Q: What does r²SCAN give for Fe8Co3 (space group C2/m)?
A: The maximum local magnetic moment is 2.96 Bohr magnetons, the saturation magnetic polarisation Js is 2.50 T, the Fermi-level spin polarization magnitude is 14 % and the ferromagnetic stabilization energy relative to the lowest competing magnetic order is 156 meV per magnetic atom.

Task: estimate the r²SCAN result for Rh4Pd2In2C (space group I4/mmm).
Answer: maximum local magnetic moment 0.12 Bohr magnetons, saturation magnetic polarisation Js 0.06 T and Fermi-level spin polarization magnitude 15 %